CHGNet 0.3.0 (machine-learned potential) run on Au (gold) (Im-3m, No. 229) finished: elastic constant C11 = 122.5 GPa, elastic constant C12 = 130.1 GPa, elastic constant C44 = 0.52 GPa
PBE run on wurtzite AlSb (P63mc), -0.5% biaxial strain in the (0001) plane finished: energy relative to the unstrained cell = 0.572 meV/atom, mean in-plane stress, positive in tension = -0.579 GPa
rev-vdW-DF2 run on Sc3B5N8 (Pmm2, No. 25) finished: density = 3.150 g/cm³, mean distance to the nearest neighbour = 1.554 Å, lattice constant a = 5.152 Å, lattice constant b = 5.422 Å, lattice constant c = 5.680 Å, mean distance from the Sc site to its 3 nearest neighbours = 2.030 Å
PBE+D3(BJ) run on ZrPtSe4 (P2/m), +3% uniaxial strain along [100], other dimensions held finished: energy relative to the unstrained cell = 2.475 meV/atom, uniaxial stress, positive in tension = 1.139 GPa